Relaxed structures from a DFT study of Mg on Ga's site at the Sb core of the 90° Shockley partial in GaSb (F-43m)

They can include metastable forms and reference structures, such as a clean host or a free molecule. Learned potentials proposed many of the starting structures, and made any amorphous part.

The defect in the dipole's cell (Ga287MgSb288, charge +1), relaxed in r2SCAN:
576
Lattice="21.2393 -21.3152 0.0118 23.7565 21.3152 -0.032 0 0 17.3492" pbc="T T T"
Sb 22.122 -18.204 0.013
Ga 24.599 -17.308 0.014
Sb 16.963 -14.642 0.02
Sb 24.482 -14.65 0.009
Ga 19.466 -13.753 0.015
Ga 26.95 -13.718 0.003
Sb 11.873 -11.068 0.007
Sb 19.439 -11.086 0.01
Sb 26.916 -11.076 0
Ga 21.945 -10.207 0.005
Sb 29.425 -7.565 -0.006
Sb 21.979 -7.544 0.006
Ga 24.485 -6.657 0.001
Ga 31.918 -6.702 0.014
Ga 9.309 -6.617 0.017
Ga 16.98 -6.642 -0.001
Sb 31.97 -4.052 0.015
Sb 24.604 -3.995 0
Sb 9.217 -3.95 0.018
Ga 4.153 -3.103 0.019
Ga 19.652 -3.106 -0.001
Ga 27.113 -3.1 -0.01
Sb 20.007 -0.458 -0.001
Ga 1.23 0.452 0.031
Sb 22.854 3.105 -0.005
Sb 15.523 3.231 0
Ga 25.377 4.011 -0.007
Ga 17.999 4.055 -0.002
Sb 33.112 6.599 0.028
Sb 18.072 6.689 0.005
Sb 25.506 6.669 -0.003
Ga 28.03 7.545 0.001
Ga 20.557 7.565 -0.004
Ga 35.642 7.561 0.016
Sb 13.125 10.181 -0.017
Sb 20.58 10.213 0.002
Sb 28.071 10.211 -0.001
Ga 15.612 11.045 0.025
Ga 23.069 11.107 -0.007
Ga 30.59 11.096 0.013
Sb 23.029 13.764 -0.01
Sb 30.561 13.769 -0.004
Ga 18.056 14.579 -0.014
Ga 25.523 14.655 -0.011
Sb 25.412 17.316 -0.017
Ga 20.409 18.173 -0.019
Sb 3.772 -0.445 0.097
Ga 8.597 0.434 0.08
Ga 33.032 3.894 0.083
Sb 15.584 13.682 0.067
Ga 34.47 -3.246 0.189
Ga 14.95 0.671 0.332
Sb 34.992 -0.673 0.709
Ga 12.66 0.66 1.338
Sb 37.648 -0.627 1.917
Sb 13.229 -3.857 2.006
Sb 11.879 3.151 2.026
Sb 30.626 -11.099 2.145
Ga 13.174 -6.549 2.096
Ga 15.855 -3.045 2.142
Sb 31.055 -0.532 2.116
Sb 23.724 -0.442 2.148
Ga 26.273 0.46 2.089
Ga 42.51 0.478 2.135
Mg 36.86 3.81 2.144
Ga 7.037 4.058 2.122
Ga 14.293 4.142 2.132
Ga 9.418 7.588 2.101
Ga 24.125 18.196 2.148
Sb 18.381 -18.189 2.177
Ga 20.87 -17.298 2.182
Sb 20.742 -14.643 2.178
Sb 28.186 -14.619 2.153
Ga 15.627 -13.768 2.18
Ga 23.233 -13.759 2.174
Sb 15.662 -11.085 2.171
Sb 23.192 -11.101 2.17
Ga 33.128 -10.286 2.16
Ga 10.626 -10.157 2.194
Ga 18.176 -10.193 2.18
Ga 25.681 -10.208 2.171
Sb 33.115 -7.66 2.164
Sb 25.705 -7.556 2.169
Sb 10.635 -7.458 2.181
Sb 18.214 -7.522 2.186
Ga 20.738 -6.652 2.176
Ga 28.198 -6.684 2.16
Sb 5.458 -3.967 2.196
Sb 20.864 -3.988 2.183
Sb 28.285 -4.031 2.16
Ga 30.776 -3.18 2.183
Ga 38.003 -3.243 2.169
Ga 23.389 -3.092 2.167
Ga 7.968 -3.022 2.229
Sb 16.408 -0.427 2.242
Ga 18.9 0.448 2.2
Ga 5.081 0.459 2.248
Sb 4.599 3.104 2.171
Sb 19.151 3.104 2.171
Sb 26.63 3.107 2.15
Ga 21.646 4.001 2.166
Ga 29.2 3.965 2.16
Sb 29.301 6.642 2.162
Sb 36.881 6.624 2.154
Sb 21.769 6.658 2.166
Sb 14.353 6.754 2.17
Ga 31.851 7.499 2.205
Ga 16.851 7.557 2.174
Ga 24.268 7.56 2.165
Sb 16.856 10.191 2.189
Sb 24.311 10.221 2.166
Sb 31.874 10.199 2.179
Ga 19.335 11.086 2.17
Ga 26.818 11.113 2.165
Sb 19.293 13.734 2.168
Sb 26.793 13.779 2.162
Ga 21.771 14.632 2.161
Ga 29.303 14.68 2.168
Sb 21.656 17.285 2.152
Sb 23.774 20.855 2.156
Ga 35.59 -6.807 2.275
Sb 34.157 2.941 2.299
Sb 35.563 -4.178 2.376
Sb 7.67 -0.359 2.413
Ga 33.474 0.414 2.598
Sb 12.67 -0.376 3.87
Ga 12.074 -2.975 4.227
Sb 41.243 -0.473 4.249
Ga 29.857 0.444 4.244
Ga 38.687 0.473 4.233
Ga 10.678 4.103 4.226
Sb 22.129 -18.201 4.35
Sb 16.961 -14.653 4.333
Sb 24.475 -14.653 4.343
Ga 19.466 -13.763 4.342
Ga 26.955 -13.768 4.337
Sb 19.442 -11.098 4.34
Sb 26.901 -11.121 4.335
Ga 29.385 -10.256 4.32
Ga 14.392 -10.154 4.328
Ga 21.947 -10.216 4.339
Sb 21.984 -7.554 4.338
Sb 29.377 -7.623 4.328
Sb 14.411 -7.459 4.305
Ga 31.878 -6.852 4.332
Ga 24.484 -6.658 4.335
Sb 31.877 -4.237 4.329
Sb 24.603 -4.001 4.331
Ga 19.618 -3.084 4.348
Ga 27.106 -3.11 4.327
Sb 27.37 -0.456 4.303
Ga 1.248 0.461 4.329
Sb 15.442 3.103 4.278
Sb 22.867 3.106 4.332
Sb 8.206 3.225 4.324
Ga 17.928 3.984 4.332
Ga 25.392 4.006 4.322
Ga 40.854 3.994 4.335
Sb 18.041 6.639 4.342
Sb 10.655 6.733 4.256
Sb 25.521 6.671 4.328
Ga 20.531 7.531 4.333
Ga 35.645 7.541 4.313
Ga 13.13 7.596 4.337
Ga 28.046 7.559 4.326
Sb 13.118 10.22 4.34
Sb 20.566 10.185 4.333
Sb 28.095 10.234 4.329
Ga 23.055 11.09 4.334
Ga 30.619 11.141 4.337
Sb 23.017 13.749 4.331
Sb 30.625 13.833 4.33
Ga 18.056 14.6 4.345
Ga 25.51 14.641 4.327
Sb 25.389 17.3 4.319
Ga 20.416 18.195 4.317
Ga 24.605 -17.304 4.351
Sb 11.875 -11.082 4.368
Ga 16.955 -6.605 4.352
Ga 9.391 -6.497 4.359
Sb 39.217 -4.068 4.358
Sb 17.046 -3.931 4.362
Sb 9.412 -3.785 4.36
Ga 4.122 -3.117 4.353
Sb 3.757 -0.456 4.352
Sb 19.987 -0.436 4.42
Ga 15.153 0.431 4.392
Ga 22.536 0.454 4.356
Sb 30.395 3.063 4.375
Sb 38.37 3.088 4.353
Sb 33.106 6.59 4.401
Ga 15.622 11.031 4.365
Sb 15.604 13.659 4.404
Ga 34.286 -3.287 4.541
Ga 33.006 3.885 4.46
Ga 8.785 0.657 4.681
Sb 33.787 -0.698 5.06
Ga 11.069 0.646 5.691
Sb 31.14 -0.678 6.26
Sb 37.66 -0.52 6.429
Ga 42.501 0.459 6.419
Sb 11.827 3.135 6.373
Ga 9.427 7.573 6.444
Sb 18.393 -18.2 6.523
Ga 20.879 -17.305 6.528
Sb 20.736 -14.648 6.515
Sb 28.184 -14.612 6.522
Ga 15.698 -13.75 6.502
Ga 23.23 -13.766 6.515
Sb 15.67 -11.075 6.493
Sb 23.185 -11.108 6.512
Sb 30.628 -11.105 6.487
Ga 33.117 -10.256 6.521
Ga 10.622 -10.153 6.53
Ga 18.188 -10.199 6.506
Ga 25.674 -10.22 6.502
Sb 25.692 -7.57 6.505
Sb 33.107 -7.63 6.528
Sb 10.633 -7.46 6.529
Sb 18.225 -7.534 6.503
Ga 20.747 -6.658 6.505
Ga 28.186 -6.714 6.5
Ga 13.169 -6.551 6.493
Sb 28.248 -4.071 6.501
Sb 5.433 -4 6.512
Sb 20.874 -3.998 6.502
Sb 13.217 -3.858 6.48
Ga 30.737 -3.278 6.478
Ga 37.96 -3.178 6.51
Ga 23.399 -3.101 6.503
Ga 7.931 -3.047 6.508
Sb 23.744 -0.452 6.515
Ga 26.25 0.476 6.495
Sb 4.597 3.118 6.51
Sb 19.127 3.093 6.506
Sb 26.6 3.12 6.509
Ga 14.31 4.004 6.463
Ga 21.637 3.987 6.497
Ga 29.144 4.005 6.507
Ga 37.084 3.97 6.521
Ga 7.048 4.068 6.519
Sb 21.763 6.649 6.502
Sb 36.947 6.648 6.488
Sb 14.332 6.653 6.486
Sb 29.285 6.669 6.506
Ga 16.82 7.524 6.51
Ga 24.267 7.545 6.497
Ga 31.829 7.537 6.532
Sb 16.846 10.167 6.532
Sb 24.308 10.207 6.5
Sb 31.864 10.224 6.516
Ga 19.33 11.058 6.502
Ga 26.815 11.095 6.498
Sb 19.301 13.705 6.498
Sb 26.782 13.76 6.494
Ga 21.769 14.64 6.498
Ga 29.289 14.652 6.493
Sb 21.66 17.299 6.49
Ga 24.134 18.206 6.49
Sb 23.806 20.868 6.468
Ga 35.596 -6.807 6.579
Sb 35.563 -4.179 6.647
Ga 15.81 -3.007 6.554
Sb 7.337 -0.43 6.614
Ga 4.857 0.457 6.557
Ga 18.674 0.451 6.58
Sb 34.533 3.071 6.617
Sb 16.073 -0.347 6.735
Ga 35.235 0.497 6.932
Sb 11.066 -0.411 8.204
Ga 38.896 0.432 8.544
Ga 30.137 0.452 8.541
Sb 14.442 -7.515 8.64
Ga 11.721 -3.005 8.554
Sb 27.549 -0.457 8.593
Sb 41.384 -0.466 8.622
Sb 30.476 3.094 8.632
Ga 10.695 4.085 8.557
Sb 10.646 6.713 8.611
Ga 13.134 7.553 8.65
Sb 22.136 -18.204 8.694
Ga 24.609 -17.306 8.692
Sb 16.968 -14.641 8.681
Sb 24.485 -14.649 8.683
Ga 19.476 -13.753 8.686
Ga 26.952 -13.717 8.677
Sb 11.881 -11.098 8.694
Sb 19.438 -11.088 8.683
Sb 26.916 -11.075 8.675
Ga 14.403 -10.197 8.666
Ga 21.945 -10.207 8.68
Ga 29.41 -10.21 8.656
Sb 29.425 -7.565 8.669
Sb 21.98 -7.545 8.681
Ga 24.486 -6.656 8.676
Ga 31.918 -6.703 8.689
Ga 9.308 -6.615 8.696
Ga 16.978 -6.647 8.675
Sb 31.965 -4.053 8.689
Sb 39.208 -4.106 8.654
Sb 17.101 -3.984 8.67
Sb 24.608 -3.994 8.676
Sb 9.216 -3.948 8.695
Ga 4.154 -3.103 8.695
Ga 19.65 -3.109 8.675
Ga 27.118 -3.098 8.667
Sb 20.005 -0.459 8.676
Ga 1.234 0.451 8.709
Ga 22.517 0.457 8.659
Sb 8.272 3.112 8.658
Sb 22.85 3.105 8.674
Sb 38.35 3.059 8.691
Sb 15.521 3.232 8.674
Ga 33.089 3.904 8.731
Ga 25.371 4.011 8.676
Ga 40.849 4.012 8.662
Ga 17.997 4.056 8.673
Sb 33.104 6.601 8.695
Sb 18.071 6.689 8.68
Sb 25.506 6.669 8.673
Ga 28.03 7.547 8.677
Ga 35.637 7.516 8.658
Ga 20.556 7.565 8.671
Sb 13.125 10.18 8.658
Sb 20.58 10.212 8.675
Sb 28.069 10.213 8.675
Ga 15.612 11.044 8.699
Ga 23.068 11.108 8.668
Ga 30.588 11.095 8.687
Sb 15.584 13.68 8.741
Sb 23.028 13.765 8.666
Sb 30.561 13.769 8.672
Ga 18.058 14.57 8.659
Ga 25.523 14.656 8.664
Sb 25.412 17.316 8.658
Ga 20.403 18.184 8.657
Sb 3.775 -0.446 8.774
Ga 8.598 0.435 8.754
Ga 34.465 -3.258 8.86
Ga 14.949 0.671 9.007
Sb 34.986 -0.678 9.364
Ga 12.659 0.661 10.012
Sb 37.625 -0.662 10.588
Sb 13.228 -3.86 10.68
Sb 11.878 3.151 10.701
Sb 28.187 -14.619 10.828
Ga 23.239 -13.755 10.848
Sb 15.647 -11.11 10.846
Sb 23.195 -11.098 10.845
Sb 30.626 -11.099 10.82
Ga 33.127 -10.288 10.834
Ga 25.684 -10.203 10.846
Sb 33.113 -7.662 10.838
Sb 25.711 -7.55 10.843
Ga 28.206 -6.674 10.835
Ga 13.173 -6.552 10.771
Sb 28.301 -4.017 10.836
Ga 38.001 -3.275 10.84
Ga 23.389 -3.095 10.841
Ga 15.854 -3.047 10.817
Sb 31.105 -0.498 10.792
Sb 23.726 -0.443 10.823
Ga 26.277 0.461 10.764
Ga 42.508 0.471 10.813
Sb 4.609 3.105 10.846
Sb 19.146 3.104 10.845
Sb 26.639 3.107 10.825
Ga 36.94 3.857 10.839
Ga 21.639 4.002 10.842
Ga 29.216 3.965 10.833
Ga 7.045 4.059 10.796
Ga 14.292 4.142 10.807
Sb 29.302 6.641 10.837
Sb 36.883 6.568 10.83
Sb 21.767 6.658 10.841
Sb 14.353 6.754 10.845
Ga 9.419 7.587 10.776
Ga 16.85 7.557 10.849
Ga 24.267 7.561 10.84
Sb 24.31 10.222 10.84
Ga 19.336 11.083 10.845
Ga 26.816 11.114 10.84
Sb 19.294 13.73 10.843
Sb 26.792 13.78 10.837
Ga 21.769 14.636 10.836
Ga 29.302 14.679 10.843
Sb 21.652 17.291 10.825
Ga 24.124 18.195 10.824
Sb 23.775 20.854 10.832
Sb 18.393 -18.192 10.852
Ga 20.883 -17.293 10.857
Sb 20.747 -14.64 10.852
Ga 15.656 -13.802 10.854
Ga 10.628 -10.168 10.868
Ga 18.169 -10.211 10.855
Sb 10.636 -7.466 10.856
Sb 18.208 -7.535 10.86
Ga 35.588 -6.814 10.949
Ga 20.734 -6.659 10.851
Sb 5.46 -3.968 10.871
Sb 20.862 -3.993 10.858
Ga 30.796 -3.155 10.86
Ga 7.968 -3.019 10.904
Sb 16.406 -0.429 10.916
Ga 18.897 0.448 10.874
Ga 5.085 0.459 10.923
Ga 31.851 7.5 10.88
Sb 16.856 10.191 10.864
Sb 31.873 10.198 10.854
Sb 35.555 -4.184 11.05
Sb 34.29 3.011 10.967
Sb 7.672 -0.357 11.088
Ga 33.553 0.444 11.288
Sb 12.668 -0.376 12.544
Ga 12.073 -2.974 12.9
Sb 41.224 -0.464 12.921
Ga 29.872 0.449 12.913
Ga 38.644 0.45 12.873
Ga 10.68 4.102 12.902
Sb 10.655 6.732 12.931
Sb 22.144 -18.201 13.018
Ga 24.617 -17.301 13.022
Sb 16.966 -14.654 13.021
Sb 24.477 -14.652 13.018
Ga 19.475 -13.764 13.02
Ga 26.957 -13.766 13.012
Sb 11.882 -11.11 13.032
Sb 19.441 -11.1 13.017
Sb 26.903 -11.119 13.01
Ga 29.387 -10.253 12.994
Ga 14.392 -10.163 13.006
Ga 21.947 -10.217 13.014
Sb 21.985 -7.555 13.013
Sb 29.379 -7.62 13.003
Sb 14.409 -7.467 12.978
Ga 31.88 -6.849 13.006
Ga 24.486 -6.657 13.009
Ga 16.954 -6.61 13.026
Ga 9.389 -6.495 13.029
Sb 31.879 -4.232 13.004
Sb 39.218 -4.078 13.032
Sb 24.607 -4 13.005
Sb 17.044 -3.935 13.036
Sb 9.412 -3.784 13.032
Ga 4.122 -3.118 13.026
Ga 19.616 -3.086 13.021
Ga 27.111 -3.107 13.001
Sb 3.761 -0.457 13.025
Sb 27.383 -0.453 12.973
Ga 1.253 0.459 13.001
Ga 22.533 0.454 13.028
Sb 15.44 3.102 12.953
Sb 22.865 3.106 13.003
Sb 30.441 3.064 13.032
Sb 38.321 3.094 12.979
Sb 8.208 3.226 13
Ga 17.925 3.985 13.008
Ga 25.389 4.006 12.99
Ga 40.847 3.999 12.982
Sb 18.04 6.639 13.017
Sb 25.521 6.671 13.001
Ga 20.53 7.531 13.008
Ga 35.639 7.499 13.022
Ga 13.13 7.596 13.012
Ga 28.046 7.56 13.001
Sb 13.118 10.219 13.015
Sb 20.565 10.185 13.009
Sb 28.093 10.235 13.002
Ga 15.621 11.03 13.04
Ga 23.054 11.091 13.008
Ga 30.618 11.14 13.013
Sb 23.017 13.749 13.004
Sb 30.625 13.832 13.003
Ga 18.058 14.591 13.02
Ga 25.509 14.641 13.002
Sb 25.39 17.299 12.993
Ga 20.409 18.201 12.989
Sb 19.985 -0.438 13.093
Ga 15.152 0.431 13.066
Sb 33.098 6.591 13.083
Sb 15.603 13.657 13.08
Ga 34.289 -3.284 13.219
Ga 33.074 3.893 13.157
Ga 8.785 0.658 13.357
Sb 33.802 -0.691 13.747
Ga 11.069 0.646 14.367
Sb 31.145 -0.672 14.934
Sb 11.827 3.135 15.05
Sb 37.655 -0.527 15.095
Ga 42.499 0.457 15.092
Ga 14.31 4.004 15.139
Ga 9.427 7.573 15.119
Sb 23.806 20.868 15.135
Sb 18.397 -18.201 15.174
Ga 20.881 -17.304 15.18
Sb 20.736 -14.647 15.194
Sb 28.184 -14.612 15.197
Ga 23.23 -13.766 15.19
Ga 15.698 -13.749 15.193
Sb 15.67 -11.074 15.172
Sb 23.186 -11.108 15.186
Sb 30.628 -11.105 15.161
Ga 33.116 -10.256 15.195
Ga 10.621 -10.153 15.19
Ga 18.188 -10.199 15.184
Ga 25.675 -10.219 15.176
Sb 25.694 -7.569 15.179
Sb 33.107 -7.63 15.202
Sb 10.632 -7.46 15.192
Sb 18.226 -7.533 15.177
Ga 20.747 -6.658 15.179
Ga 28.187 -6.712 15.174
Ga 13.169 -6.551 15.165
Sb 28.251 -4.068 15.176
Sb 5.433 -4 15.186
Sb 20.874 -3.998 15.175
Sb 13.217 -3.858 15.152
Ga 30.741 -3.273 15.155
Ga 37.958 -3.183 15.178
Ga 23.399 -3.101 15.175
Ga 7.93 -3.047 15.182
Ga 15.809 -3.007 15.226
Sb 23.744 -0.452 15.185
Ga 4.857 0.457 15.231
Ga 26.25 0.476 15.161
Sb 4.597 3.118 15.185
Sb 19.127 3.093 15.18
Sb 26.603 3.12 15.169
Ga 21.637 3.987 15.169
Ga 29.149 4.003 15.157
Ga 37.09 3.971 15.204
Ga 7.047 4.068 15.195
Sb 21.763 6.649 15.176
Sb 36.949 6.649 15.193
Sb 14.332 6.653 15.161
Sb 29.286 6.668 15.178
Ga 16.82 7.524 15.185
Ga 24.267 7.545 15.17
Ga 31.83 7.537 15.226
Sb 16.845 10.167 15.207
Sb 24.308 10.207 15.173
Sb 31.864 10.223 15.19
Ga 19.33 11.058 15.178
Ga 26.815 11.094 15.172
Sb 19.301 13.705 15.176
Sb 26.782 13.76 15.168
Ga 21.769 14.639 15.169
Ga 29.289 14.652 15.167
Sb 21.66 17.297 15.159
Ga 24.133 18.205 15.162
Ga 35.594 -6.807 15.255
Sb 35.561 -4.179 15.325
Sb 7.337 -0.431 15.289
Ga 18.674 0.451 15.253
Sb 34.537 3.076 15.331
Sb 16.073 -0.347 15.409
Ga 35.239 0.498 15.631
Sb 11.065 -0.411 16.88
Ga 11.721 -3.006 17.228
Ga 30.121 0.45 17.213
Ga 38.926 0.432 17.18
Ga 10.693 4.085 17.233
Ga 14.403 -10.187 17.344
Ga 29.409 -10.21 17.33
Sb 14.444 -7.508 17.313
Sb 39.205 -4.097 17.332
Sb 17.103 -3.979 17.343
Sb 27.537 -0.459 17.263
Sb 41.398 -0.483 17.294
Ga 22.519 0.458 17.33
Sb 38.414 3.027 17.31
Sb 8.27 3.112 17.334
Sb 30.438 3.093 17.294
Ga 40.862 4.006 17.306
Sb 10.646 6.713 17.286
Ga 13.134 7.553 17.325
